First-principles data

We ran DFT (PBEsol) on cubic VW3 in Fm-3m and found that its bulk modulus is 296 GPa. We ran PET-OMAD-S (machine-learned potential) on WSiC2 in R3m and found that its bulk modulus is 228 GPa. We ran PET-OMAD-S (machine-learned potential) on L12 Pd3Pb and found that its bulk modulus is 143 GPa. We ran DFT-LDA on face-centered cubic aluminum (pressurized to 12 GPa) and found that its bulk modulus is 135 GPa. As measured, Al (Fm-3m) at ambient pressure has a bulk modulus of 77 GPa (polycrystal, rolled). We ran PET-OMAD-S (machine-learned potential) on L12 NbRh3 and found that its bulk modulus is 249 GPa. We ran DFT (PBEsol) on rhombohedral Sc2TiB6 in R-3m and found that its bulk modulus is 220 GPa. We ran PET-OMat-S (machine-learned potential) on tetragonal TiAgCu2 in I-4m2 and found that its bulk modulus is 126 GPa. We ran PET-OMAD-S (machine-learned potential) on trigonal In2AlP2Sb in P3m1 and found that its bulk modulus is 59 GPa. We ran DFT (PBEsol) on GaAlN2 in P3m1 (+1% biaxial strain in the (11-20) plane) and found that its bulk modulus is 185 GPa. When B2 ScCu in Pm-3m is calculated with DFT (r2SCAN), the bulk modulus is 96 GPa. We ran PET-OMAD-S (machine-learned potential) on tetragonal ordered Hf0.75Ti0.25H2 in I4/mmm and found that its bulk modulus is 136 GPa. When tetragonal NiCuIn in I4mm is calculated with MACE-MPA-0 (machine-learned potential), the bulk modulus is 117 GPa. We ran DFT (PBEsol) on cubic WNbMo2 in Fm-3m and found that its bulk modulus is 267 GPa. We ran GFN1-xTB (tight binding) on cubic CuAg3I4 in P-43m and found that its bulk modulus is 45 GPa. When In2AlAs3 in I-4m2 is calculated with DFT (PBEsol), the bulk modulus is 61 GPa. We ran GFN1-xTB (tight binding) on trigonal WSi3C4 in P3m1 and found that its bulk modulus is 189 GPa.